First-principles data

Crystal & Symmetry & Case & Method & Remark & Result \\
\hline
hafnium(IV) silicate (HfSiO4) & I4_1/amd & substitutional Sn on the Hf site, charge -1, spin 1/2, about D2d symmetry, nucleus: O with 1 Si at 1.61 Å, 1 Hf at 2.08 Å and 1 Sn at 2.39 Å, 2.39 Å from the atom with the most spin, mean of 4 alike & HSE06 & this charge is never the stable one & ¹⁷O isotropic hyperfine coupling constant -27.2 MHz; ¹⁷O anisotropic HFCC A_aniso (A∥ = A_iso + 2A_aniso) -6.38 MHz; ¹⁷O C_Q -3.21 MHz; η_EFG 0.57; N↑ − N↓ in the atom's Voronoi cell 0.044 electrons; s-orbital spin population in the atom's PAW sphere 0.003 electrons \\
CuAu-type As2GaIn & - & substitutional Si on the Ga site complexed with substitutional Zn on the Ga site, In and Ga in alternate (001) planes (the real alloy is mostly random), charge 0, atom: Zn with 4 As at 2.46 to 2.53 Å, part of the defect & r²SCAN ΔSCF & such values missed their lab check, which had only other elements; one k-point can split like atoms by about 0.3 eV & ΔE_B(Zn 2p) relative to Zn_Ga (q = -1) 0.28 eV; Zn 2p initial-state CLS vs. Zn_Ga (q = -1) 0.26 eV; final-state screening term in ΔE_B(Zn 2p) relative to Zn_Ga(q = -1) 0.02 eV \\
porous organosilicate glass (SiCOH) with a CH3:Si ratio of 2:3 (Si27C18O45H54 model) & - & reaction Si-CH3 + HBr → Si-Br + CH4 of one molecule with one Si-CH3 bond, min. found across such bonds & r²SCAN+rVV10 & barely checked against measurements; the glass is a bond-switching model; probably about 0.2 eV too low, to judge by coupled cluster on molecules & transition state energy E_TS (referenced to the free gas and pristine glass) 1.24 eV \\
aqueous equilibrium [Ce(C3H2O4)2(H2O)4]⁻ + C3H2O4²⁻ ⇌ [Ce(C3H2O4)3(H2O)2]³⁻ + 2 H2O & - & ligand, in any protonation state: malonate & r²SCAN-D4/SMD//B3LYP-D4 with 12 explicit outer waters & the same calculation in ωB97M-V/SMD missed its lab check; the method's mean absolute error on like measurements is 2.9 log units; Ce's f orbital was held fixed, which can move it by several kJ/mol & decadic logarithm of the complexation constant at 25 °C -1.3 \\
MgSe8Zn7 & F-43m & substitutional Sb on the Se site, ordered alloy, 16e site, 4 Zn neighbours at a mean 2.47 Å & HSE06 & - & d_NN(Sb–Zn) at q = -1 2.52 angstrom; Sb displacement from the ideal lattice site, charge state -1 0.01 angstrom \\
excess W atom in non-crystalline Si3N4 & - & charge q = 0, average of all cells & HSE06 on r²SCAN geometries & not checked against measurements; a learned potential made the glass; the guest binds to a flaw of the glass in some cells; a saddle is unconfirmed; a lower path may be missing; the glass settles at the lowest site, which raises the barrier & overall barrier to travel 10 Å from the most stable position 5.28 eV \\
adsorbate-free Ge(001)-(2×1) strained biaxially by −3.0% in the surface plane & - & neutral Al atom on Ge's site, slab model with a 1.20 nm² lateral cell & RPBE//r²SCAN+rVV10 & r2SCAN+rVV10 missed its lab check & surface-layer segregation energy, referenced to the ninth layer, negative if favourable -0.25 eV; E_seg, 9th → 2nd layer (negative if favorable) -0.05 eV; ΔE_seg (L9 → L3, trough site between dimer rows), <0 favourable -0.19 eV; segregation energy from layer 9 to layer 3 (beneath a dimer row), negative if favorable -0.12 eV; segregation energy from the ninth to the fourth atomic layer (between the dimer rows), negative if favourable -0.08 eV; E_seg(9→4), site below a dimer row, negative = favourable 0.02 eV \\
gas-phase reaction Co(acac)2 + O → Co(CH3C(O)CHC(CH2)O)(acac) + OH & - & acac: acetylacetonate & r²SCAN-D4//ωB97X-D3(BJ) & the same calculation in ωB97M-V missed its lab check on activation energies; the saddle lies below the separated products & enthalpic barrier on the quartet potential energy surface at 298 K with respect to infinitely separated reactants -133.3 kJ mol⁻¹ \\
interstitial hydrogen in amorphous indium titanium oxide (In:Ti = 5:1) & - & E_F = E_C, 17 sampled sites capable of trapping electrons & HSE06 (relaxed in HSE06) & a learned potential made the glass; not checked against measurements; single trapped electrons weren't searched, and may be lower in hybrids & proportion of sites with a stable charge of +1 100 % \\
baddeleyite (zirconium oxide) & - & substitutional Tc on the Zr site, spin-3/2 center with charge 0 and roughly C1 symmetry & DD-PBE0 on HSE06 geometries & - & total spin population on the O atoms 0.52 electrons; total spin population on the Tc atoms 2.42 electrons; total spin population on the Zr atoms 0.06 electrons \\
Ni on Mo's site beside a vacancy of S in free-standing monolayer 2H-MoS2 & - & - & rev-vdW-DF2 & such values missed their lab check & transition level ε(0/+) measured from the VBM 0.16 eV; transition level ε(0/+) measured down from the CBM 1.57 eV; (+1/0) charge transition level relative to the vacuum level -6.00 eV; transition level ε(−/0) measured from the VBM 1.38 eV; transition level ε(−/0) measured down from the CBM 0.35 eV; (0/-1) charge transition level relative to the vacuum level -4.78 eV \\
the reaction Rh(CH2CHCHCH2)(Cp)* → Rh(CH2CHCHCH)(Cp)* + H* on Rh(111) precovered with 5.7 NH per nm² & - & 1.57 nm² cell & optB88-vdW//rev-vdW-DF2 & the same calculation in rev-vdW-DF2 missed its lab check on clean surfaces' barriers; an adsorbate's ring lies on the surface, and has nearly left its metal; an adsorbed state may be short-lived & activation energy from the adsorbed reactant 0.96 eV \\